Computed values

According to HSE06, K2HgSe2 [I4/mmm] has a computed minimum direct band gap of 2.64 eV.